DFT results

We ran PBEsol ΔSCF on r2SCAN+rVV10 geometries on an I atom (bonded to Si, and to Al of the surface) of intact adsorbed SiH2I2 on amorphous Al₂O₃ with 7.2 F atoms/nm² (adsorbed at a surface density of 0.90 × 10¹⁴ per cm²) (remark: its lab check passed, but had no case like this; one small patch, and a learned potential made the glass; the surface is metastable, as it has a lower form) and found that its binding energy Eb of the iodine 3d5/2 level with respect to the vacuum level of the surface without adsorbates (calibrated to one measured line) is 627.06 eV. When an I atom (bonded to 3 Ir of the surface) of reacted TiI4 (split into I3Ti (on Ir and O) and I (on Ir)) on Ir(111)-(2×2) with 0.25 ML of O in fcc sites (adsorbed at a surface density of 0.98 × 10¹⁴ per cm²) is calculated with PBEsol ΔSCF on r2SCAN+rVV10 geometries (remark: its lab check passed, but had no case like this; other products may be lower), the I 3d5/2 core-level binding energy relative to EF (calibrated against one experimental peak) is 619.80 eV.